DFT results

C20H25NO5 (space group P1, triclinic) by r²SCAN+rVV10 -> electron effective mass 6.10 mₑ
Cs6 F8 Zn1 (space group R-3, rhombohedral) by r2SCAN -> electron effective mass 0.51 mₑ
K2 S4 Zn3 (space group Ibam, orthorhombic) by r2SCAN -> electron effective mass 0.29 mₑ
Au1 La1 Sn1 Te3 (space group Cmcm, orthorhombic) by r²SCAN+rVV10 -> electron effective mass 0.36 mₑ
F5 K2 Sc1 (space group C2/m, monoclinic) by r2SCAN -> electron effective mass 5.70 mₑ
ZnC8O4F4·4H2O (space group P-1) by r²SCAN+rVV10 -> electron effective mass 6.50 mₑ
Cl3 F1 Tl2 V1 (space group Immm, orthorhombic) by r²SCAN+U+rVV10 -> electron effective mass 0.43 mₑ
Na2ThTe3 (space group C2/m) by r²SCAN+rVV10 -> electron effective mass 0.69 mₑ